First-principles data

Formula, Symmetry, System, Method, Remark, Result
In2PdSn4Sr2, "I4/mmm, no. 139", "(101) facet, film thickness 11.4 Å", HSE, doubtful: it includes the strain energy of another functional's geometry, surface energy 0.52 J/m²
MgO6Si2Sn, "C2/c, no. 15", "(001) facet, film thickness 5.1 Å", r²SCAN, -, calculated smallest direct gap 4.891 eV
La3RuIn, -, "(10-10) film, about 13 Å thick (on the ordered crystal's own axes), with Lu for the outermost La", SOGGA, -, density of states within about 0.2 eV of the Fermi level 0.848 states/eV per atom
Ag3KS4Zr, "P-43m, no. 215", -, GGA-PBEsol, -, hole mass (harmonic mean over directions) 0.746 m_e; shear modulus (Hill average) 7.78 GPa; Young's modulus (Hill average) 21.89 GPa; elastic constant C11 65.13 GPa; elastic constant C12 26.00 GPa; elastic constant C44 3.72 GPa
Co3Pt13, "Amm2, no. 38", "neutral platinum vacancy (site 2 of 7), 32-atom host supercell", TM, -, density of states within about 0.4 eV of the Fermi level 1.161 states/eV per atom; spin polarisation near the Fermi level -25.13 %; net spin moment of the cell 19.61 μB; largest spin moment on one atom 2.209 μB
Au2RhY, "P4/mmm, no. 123", "neutral rhodium-on-gold antisite defect, 32-atom host supercell, chemical potentials taken from the elemental phases", r²SCAN, -, formation energy -0.18 eV
H2KNiO5P, "Pmn21, no. 31", "(100) facet, film thickness 11.0 Å", r²SCAN, -, largest spin moment on one atom 1.706 μB
MgAu6Ag, P-6m2, "Li substituting for Au (site 2 of 2), 1 in 18", BEEF-vdW, doubtful: it includes the strain energy of another functional's geometry, substitution energy -0.93 eV
ordered Sn0.25Si0.25Ge0.5, "P3m1, no. 156", "neutral silicon-on-germanium antisite defect (site 4 of 4), 32-atom host supercell", HSE, -, density of states within about 0.4 eV of the Fermi level 0.141 states/eV per atom
Ca2Pd3PtSi4, "P-4m2, no. 115", -, r²SCAN, -, density of states within about 0.4 eV of the Fermi level 0.432 states/eV per atom
Cu2Se3Si, "Cm, no. 8", -, PET-OMat-S (machine-learned potential), -, volume 21.3 Å³ per atom
CF2Sc2, "R-3m, no. 166", "nanosheet, 3 monolayers", r2SCAN+D3(BJ), -, electron affinity 3.79 eV
monteponite (cadmium oxide), -, "nickel at the cadmium position, site fraction 1/16", LDA, -, density of states within about 0.4 eV of the Fermi level 0.219 states/eV per atom; spin polarisation near the Fermi level -34.89 %; net spin moment of the cell 2.19 μB; largest spin moment on one atom 1.536 μB
fluorite-type CoSi2, Fm-3m, "Cd substituting for Si, 25% Cd", PBEsol+DMFT, -, largest lasting moment of a d shell in the paramagnet 0.087 μB; largest instantaneous moment of a d shell 1.303 μB
Ba2CuZn, "Amm2, no. 38", -, GGA-PBEsol, -, formation energy -0.05 eV per atom
Ge2SiN4, R3m, "Ga substituting for Si (4-fold site), 1 in 4", SevenNet-0 (machine-learned potential), -, substitution energy 1.82 eV
Mg3Ir3ZnGa2, P-62m, "Ag substituting for Ir, 1 in 9", LDA, -, density of states within about 0.4 eV of the Fermi level 0.306 states/eV per atom
Ag3MgZn3, "P63/m, no. 176", "(10-10) facet, film thickness 13.0 Å", GGA-PBEsol, -, density of states within about 0.2 eV of the Fermi level 0.298 states/eV per atom
CGe6Si5Sn2, "P1, no. 1", "neutral tin vacancy, 42-atom host supercell, chemical potentials taken from the elemental phases", GGA-PBEsol, doubtful, formation energy 2.79 eV
ordered In0.75Ga0.25Sb, "C2, no. 5", -, r2SCAN+SOC, -, density of states within about 0.4 eV of the Fermi level 0.397 states/eV per atom
PS3Zn, "P-1, no. 2", "nanosheet, 2 monolayers", LDA, -, ionization potential 6.50 eV
PRh3Y, "I4mm, no. 107", "neutral rhodium vacancy (12-fold site), 25-atom host supercell", GGA-PBEsol, "doubtful: the average over energy may be far from the value at the Fermi level itself, and can even change the other way", density of states within about 0.4 eV of the Fermi level 0.594 states/eV per atom
Sc3Zr, "P-6m2, no. 187", "(11-20) facet, film thickness 9.8 Å", r2SCAN+SOC, doubtful: it includes the strain energy of another functional's geometry, surface energy 1.39 J/m²
InSbSn, "F-43m, no. 216", -, HSE, doubtful, density of states within about 0.4 eV of the Fermi level 0.252 states/eV per atom
molybdenum mononitride, "Pm-3m, no. 221", "neutral interstitial boron, 24-atom host supercell", r2SCAN-L, -, density of states within about 0.4 eV of the Fermi level 0.454 states/eV per atom
Mo3NiRu2, "P-6m2, no. 187", -, r²SCAN, -, lattice constant a 2.734 Å; lattice constant c 13.07 Å; density 10.77 g/cm³; mean distance to the nearest neighbour 2.671 Å; shortest distance between two atoms 2.622 Å
strontium orthosilicate, "Fddd, no. 70", "(010) facet, film thickness 5.1 Å", GGA-PBEsol, -, electron affinity 2.30 eV
YAgS2, C2/m, "(100) surface, 13.0 Å film", HISS+SOC, -, electron affinity 2.27 eV
TlSe-type InGaTe2, I4/mcm, "V substituting for Ga, 1 in 8", r²SCAN, -, lattice constant a 8.551 Å; lattice constant c 6.780 Å; mean distance from the doped site to its 4 nearest neighbours 2.656 Å; change in volume per atom 0.082 %
CuPt2, -, "thin film exposing the (0001) face, ca. 13 Å thick", HSE12, -, calculated band gap 0.00 eV
merenskyite (palladium ditelluride), -, "sulfur at the tellurium position, site fraction 1/36", r²SCAN, -, density of states within about 0.4 eV of the Fermi level 0.468 states/eV per atom
Pd9In2Sb, P4/mmm, "Cd substituting for In, 1 in 8", HSE, -, substitution energy 0.94 eV